1. Pd2RbO3 [No. 166], at 300 K: r2SCAN meta-GGA median vg of heat-carrying phonons along the direction of lowest κ 1.7 km s⁻¹, median phonon lifetime (heat-carrying modes, minimum-κ direction) 16 ps
2. EuSeO3Cl [No. 62], at 300 K: r2SCAN meta-GGA v_median of heat carriers along the axis of largest κ 2.1 km s⁻¹, median lifetime of phonons carrying heat along the best-conducting direction 2.2 ps
3. Eu2TiO5 [Pnma], at 600 K: r2SCAN meta-GGA median vg of heat-carrying phonons along the direction of lowest κ 2.6 km s⁻¹, median phonon lifetime (heat-carrying modes, minimum-κ direction) 11 ps
4. RbV(SO4)2 [R-3], at 600 K: r2SCAN+U median vg of heat-carrying phonons along the direction of lowest κ 1.8 km s⁻¹, median phonon lifetime (heat-carrying modes, minimum-κ direction) 2.1 ps
5. MoO3 [No. 33], at 300 K: r2SCAN meta-GGA median vg of heat-carrying phonons along the direction of lowest κ 1.9 km s⁻¹, median phonon lifetime (heat-carrying modes, minimum-κ direction) 2.7 ps
6. SnCrKS4 [No. 6], at 300 K: r2SCAN meta-GGA v_median of heat carriers along the axis of largest κ 2.4 km s⁻¹, median lifetime of phonons carrying heat along the best-conducting direction 6.6 ps
7. AgAl5Se8 [P-42m], at 300 K: r2SCAN+rVV10 v_median of heat carriers along the axis of largest κ 1.4 km s⁻¹, median lifetime of phonons carrying heat along the best-conducting direction 12 ps
8. InSr3P3 [No. 62], at 300 K: r2SCAN+rVV10 v_median of heat carriers along the axis of largest κ 1.5 km s⁻¹, median lifetime of phonons carrying heat along the best-conducting direction 9.3 ps
9. VSb3Se8 [No. 166], at 300 K: r2SCAN+rVV10 v_median of heat carriers along the axis of largest κ 1.9 km s⁻¹, median lifetime of phonons carrying heat along the best-conducting direction 21 ps
10. Ho2O6S [No. 15], at 300 K: r2SCAN meta-GGA median vg of heat-carrying phonons along the direction of lowest κ 1.6 km s⁻¹, median phonon lifetime (heat-carrying modes, minimum-κ direction) 6.4 ps
11. NbAu2 [P6/mmm], at 600 K: r2SCAN meta-GGA (remark: These force constants put the top of the spectrum at 198 cm⁻¹, where frozen waves give 189, so the fit is doubtful) v_median of heat carriers along the axis of largest κ 2.5 km s⁻¹, median lifetime of phonons carrying heat along the best-conducting direction 2.9 ps
12. GaOCl [Pmmn], at 300 K: r2SCAN+rVV10 v_median of heat carriers along the axis of largest κ 3.7 km s⁻¹, median lifetime of phonons carrying heat along the best-conducting direction 22 ps
13. BaKB5O9 [No. 14], at 600 K: r2SCAN meta-GGA v_median of heat carriers along the axis of largest κ 1.7 km s⁻¹, median lifetime of phonons carrying heat along the best-conducting direction 1.5 ps
14. BTe [R-3m], at 600 K: r2SCAN+rVV10 median vg of heat-carrying phonons along the direction of lowest κ 1.4 km s⁻¹, median phonon lifetime (heat-carrying modes, minimum-κ direction) 95 ps
15. 2H-NbLiS2 [No. 194], at 600 K: r2SCAN meta-GGA median vg of heat-carrying phonons along the direction of lowest κ 1.7 km s⁻¹, median phonon lifetime (heat-carrying modes, minimum-κ direction) 3.9 ps
16. MnLaSbO [No. 129], at 300 K: r2SCAN meta-GGA median vg of heat-carrying phonons along the direction of lowest κ 1.8 km s⁻¹, median phonon lifetime (heat-carrying modes, minimum-κ direction) 43 ps
17. VSe5 [No. 63], at 600 K: r2SCAN+rVV10 v_median of heat carriers along the axis of largest κ 1.8 km s⁻¹, median lifetime of phonons carrying heat along the best-conducting direction 4.6 ps
18. InCuBaSe3 [No. 63], at 300 K: r2SCAN+rVV10 v_median of heat carriers along the axis of largest κ 1.5 km s⁻¹, median lifetime of phonons carrying heat along the best-conducting direction 3.8 ps
19. Mo2CaO4 [No. 59], at 600 K: r2SCAN+U median vg of heat-carrying phonons along the direction of lowest κ 2.4 km s⁻¹, median phonon lifetime (heat-carrying modes, minimum-κ direction) 6.4 ps
20. Mn2VSe6 [C2/m], at 600 K: r2SCAN+rVV10 median vg of heat-carrying phonons along the direction of lowest κ 1.5 km s⁻¹, median phonon lifetime (heat-carrying modes, minimum-κ direction) 14 ps
21. BiCaSe2F [No. 129], at 300 K: r2SCAN+rVV10 v_median of heat carriers along the axis of largest κ 1.6 km s⁻¹, median lifetime of phonons carrying heat along the best-conducting direction 4.7 ps
22. Ge4SeS3 [P-1], at 600 K: r2SCAN+rVV10 v_median of heat carriers along the axis of largest κ 1.8 km s⁻¹, median lifetime of phonons carrying heat along the best-conducting direction 5.6 ps
23. O3-NaCoO2 [R-3m], at 300 K: r2SCAN+U median vg of heat-carrying phonons along the direction of lowest κ 2.7 km s⁻¹, median phonon lifetime (heat-carrying modes, minimum-κ direction) 16 ps
24. Sn3O4 [Pbam], at 600 K: r2SCAN meta-GGA v_median of heat carriers along the axis of largest κ 2.3 km s⁻¹, median lifetime of phonons carrying heat along the best-conducting direction 4.2 ps